MnCoB2 [P21/m, monoclinic] / DFT-PBEsol (remark: not the ground state) / crystallographic density D_x: 7.240 g cm⁻³ / average nearest-neighbor distance ⟨d_NN⟩: 1.962 Å / lattice constant a: 3.952 Å / conventional-cell β: 110.0 degrees / average nearest-neighbor distance at the 7-coordinate Mn site: 2.129 Å